We ran HSE06 hybrid DFT on SrFe2(P2O7)2 in P-1 and found that its max. abs. magnetic moment per Fe atom (within atomic spheres) is 4.10 Bohr magnetons.